DFT results

hexafluoroacetylacetone (enol) adsorbed on amorphous Al2O3 with 7.2 OH per nm² (molecularly adsorbed at 0.90 per nm²) was studied in r²SCAN+rVV10 (remark: one small patch, and a learned potential made the glass; the surface is metastable, as it has a lower form), where its shortest adsorbate–surface O–Al distance equals 1.91 Å, its shortest H-bond length, O-H···O, measured from the adsorbate's H to the acceptor O equals 1.44 Å, its maximum adsorption-induced O–H bond length change equals 0.046 Å, its largest adsorption-induced change in C-C bond length equals -0.039 Å and its maximum adsorption-induced C–F bond length change equals 0.039 Å.
O adatom on clean Al(111) (areal density of adsorbates: 0.91 nm⁻²) was studied in RPBE, where its shortest adsorbate–surface O–Al distance equals 1.87 Å.
Within rev-vdW-DF2, COOH adsorbed on Al/Ni-terminated NiAl(110) is found to have a shortest O-Al distance (adsorbate O, surface Al) of 1.89 Å, a shortest C-Ni distance (adsorbate C, surface Ni) of 1.89 Å, a shortest C-Al distance (adsorbate C, surface Al) of 2.51 Å, a longest intra-adsorbate O-C bond length of 1.34 Å and an O–H bond length in the adsorbate of 0.98 Å.
Within rev-vdW-DF2, atomic O adsorbed on Al-terminated RuAl(100) precovered with 14.0 O per nm² (surface cell area 1.07 nm²) (remark: the surface itself rearranges; the layer rearranges into a lower form than its reference; may include a further rebuilding of the surface) is found to have a shortest O-Al distance (adsorbate O, surface Al) of 1.88 Å and a shortest O-Ru distance (adsorbate O, surface Ru) of 2.29 Å.